Calculated properties

a-In-Ga-O (cation ratio In:Ga = 2:1), O atom (bonded to 1 In and 2 Ga; 3.13 Å from the defect) at an O vacancy (charge 0; the missing O was bonded to 2 In and 1 Ga; nearest metals In at 1.9 Å, In at 2.1 Å, Ga at 2.2 Å, In at 3.6 Å and In at 3.6 Å) | DFT-r2SCAN (remark: not checked against measurements; a learned potential made the glass; it may ionize in a larger cell; with the core hole its sign may differ) | initial-state O 1s core-level binding energy shift relative to the O average in the defect-free film: 0.57 eV | initial-state O 1s core-level shift (CLS) from the same atom's binding energy in the pristine structure: 0.14 eV
MoSi2 in I4/mmm, dissolved Cd, rich limits set by the pure elements or spontaneous vacancies, ignoring other compounds | DFT-r2SCAN (remark: not checked against measurements; may not be converged with the cell's size; a lower, disordered structure isn't counted; this route is in doubt) | Q_int (equilibrium, Mo-rich, from the most stable site): 6.49 eV | Q_int (equilibrium, Si-rich, from the most stable site): 5.79 eV
the reaction CH3N(CH3)CH2CHNCH* → N(CH3)2* + CH2CHNCH* on Al-terminated NiAl(100) | harmonic transition-state theory on RPBE//rev-vdW-DF2 | 200 °C forward rate constant, log10(k/s⁻¹): 6.5 | 300 °C forward rate constant, log10(k/s⁻¹): 7.8 | 400 °C forward rate constant, log10(k/s⁻¹): 8.7 | base-10 logarithm of the per-site reverse rate constant in s⁻¹ at 300 °C and unit coverages: -0.5
a-Ga-Zn-O (cation ratio Ga:Zn = 5:1), Zn atom (bonded to 4 O at 1.92 to 2.30 Å), undefected host, quenched structure no. 5 | r2SCAN with semicore states (remark: such values missed their lab check; a learned potential made the glass; the sign means little, as η is near 1) | C_Q (e²qQ/h) of ⁶⁷Zn: -26.9 MHz
(111) surface of germanium with one F atop every top-layer Ge atom, etch step (*Ge)2GeF2 + HCl(g) → (*Ge)GeClF2 + *GeH (HCl breaking the Ge-Ge back bond; once the site has reacted with 1 F2), A = 1.25 nm² per surface cell | transition-state theory on rev-vdW-DF2//r2SCAN+rVV10 (remark: r2SCAN+rVV10 missed its lab check on barriers; an adsorbed atom starts beneath the surface; other bonds change too) | log10 of the pseudo-first-order rate constant in s⁻¹ per free site, from the gas at 1 Torr and 25 °C: -7.7 | log10 of the pseudo-first-order rate constant in s⁻¹ per free site, from the gas at 1 Torr and 250 °C: -2.8 | log10 of the pseudo-first-order rate constant in s⁻¹ per free site, from the gas at 1 Torr and 600 °C: -0.1 | lg(k/s⁻¹) at 25 °C, reactant already adsorbed: -1.0 | lg(k/s⁻¹) at 250 °C, reactant already adsorbed: 5.0
amorphous Ga-Zn oxide (Ga:Zn = 1:2), Zn atom (bonded to 4 O; 3.82 Å from the defect) at an O vacancy (charge 0; the missing O was bonded to 2 Ga and 2 Zn; nearest metals Ga at 1.5 Å, Zn at 1.5 Å, Ga at 1.9 Å, Zn at 2.9 Å and Ga at 3.5 Å) | DFT-r2SCAN (remark: not checked against measurements; a learned potential made the glass; with the core hole its sign may differ) | initial-state Zn 1s core-level binding energy shift relative to the Zn average in the defect-free film: 0.00 eV | initial-state Zn 1s core-level shift (CLS) from the same atom's binding energy in the pristine structure: -0.12 eV
a-In-Zn-O (cation ratio In:Zn = 2:1), In atom (bonded to 6 O; 3.43 Å from the defect) at an O vacancy holding one H (charge +1; as H on metal; the missing O was bonded to 4 In; nearest metals In at 2.1 Å, In at 2.2 Å, In at 2.4 Å, In at 2.8 Å and Zn at 3.7 Å) | DFT-r2SCAN (remark: not checked against measurements; a learned potential made the glass; the structure isn't a minimum in HSE06; without the cell's charged background, about 0.2 eV higher per unit of positive charge; with the core hole its sign may differ) | initial-state In 1s core-level binding energy shift relative to the In average in the defect-free film: 0.46 eV | initial-state In 1s core-level shift (CLS) from the same atom's binding energy in the pristine structure: 0.10 eV
amorphous SiO2 functionalized with 2.1 trimethylsilyloxy and 2.1 OH groups per nm², one impact of a neutral 50 eV Ar atom, θ = 0°, impact point 0.1 Å from the uppermost Si atom, impact parameters 1.55 Å and 1.67 Å to two H atoms at +1.8 Å and +1.9 Å relative to the top, Ts = 0 K | r2SCAN molecular dynamics (remark: not checked against measurements; a longer run might end differently; one trajectory, not a mean; a learned potential made the glass) | number of lost slab bonds between the atoms that remain, after relaxing: 7 | number of bonds created between the surviving slab atoms after relaxation: 6
reaction RuCp2* → Ru(Cp)* + (Cp)* on Al/Ru-terminated RuAl(110) | rev-vdW-DF2 (remark: this method puts whole depositions too far uphill) | reaction energy with each species adsorbed separately: -1.96 eV
initially bare TiN(100), then modified (added F: 16.8 per nm²), recoil ejection of TiF from the surface, kick along the outward normal to the group TiF as a whole, which has 5 Ti-N bonds to the surface and whose Ti lies 1.80 Å below the highest atom, 0.71 nm² cell at 0 K | DFT-r2SCAN (remark: not checked against measurements) | ΔE for removal of neutral TiF to infinity (all atoms frozen): 8.56 eV
the first intermediate in the aqueous cleavage of the Si-Si bond of SiF3-SiF3 (a cluster model of silicon) by OH⁻, 3 further explicit waters, etchant at 1 mol/L, associative path; at this point: adduct | ωB97M-V/SMD//B3LYP-D4 | bond order (Wiberg) of the Si–Si linkage to the departing fragment: 0.78 | central Si atomic charge (IAO): 1.64 e | IAO atomic charge on the departing Si atom: 1.53 e | Si-O Wiberg bond order (new bond): 0.72
the reaction SiBr2* → SiBr* + Br* on Si-terminated ZrSi2(021) (axes c < a < b) | RPBE//rev-vdW-DF2 | forward activation barrier from the adsorbed reactant: 0.21 eV | transition-state energy relative to the gas-phase reactant: -1.44 eV